DFT results

crystal	symmetry	case	functional	result
CaAl2Sb2O7	R-3	-	HSE06	atomic volume 15.1 A^3/atom
CuZnGa4	I4/mcm	-	r2SCAN	density 7.06 g/cm³; energy relative to competing phases 40 meV per atom; cohesive energy of the solid 2.80 eV atom⁻¹; N(E_F) 0.24 per eV per atom
BaZr2O5	#12	-	r2SCAN	formation energy from the elements -3.56 eV atom⁻¹
Na2Ni3O6	C2/m	temperature: 300	Boltzmann equation in the hybrid HSE06	avg. phonon linewidth/frequency (300 K, BTE, HSE06) 1.07 %; fractional contribution of the wave-like channel to κ_ph at T = 300 K (BTE, HSE06 force constants) 3.54 %
BiAsTeSe2	#160	-	r2SCAN+rVV10	density 6.81 g/cm³; energy relative to competing phases 10 meV per atom; cohesive energy of the solid 2.94 eV atom⁻¹
KZr5S8	C2/m	-	r2SCAN	atomic volume 22.1 A^3/atom
RbIn5S8	#12	-	HSE06	calculated energy band gap 2.39 eV
wurtzite-kesterite Ag2ZnSiS4	-	gap: HSE06, wavelength: 589, thickness: 500	r2SCAN+rVV10 with independent particles and HSE06's gap, at 589 nm	n at 589 nm (for ħω < direct E_g) 2.49; Δn at 589 nm (for hν < direct E_g) 0.059
Lu3S4	I4/mmm	-	r2SCAN	net spin moment 0.00 μB per atom
Zr3Fe2Si3	#63	-	r2SCAN	density 6.10 g/cm³; energy relative to competing phases 27 meV per atom; cohesive energy of the solid 5.80 eV atom⁻¹; N(E_F) 0.41 per eV per atom
ZrTaC2	R-3m	-	the bands' velocities (r2SCAN, with PBEsol's spin-orbit correction)	unscreened plasma frequency (r2SCAN, spin-orbit corrected where applicable) 6.21 eV
orthorhombic BaI2	-	(011) surface plane	r2SCAN+rVV10	ionisation energy 6.31 eV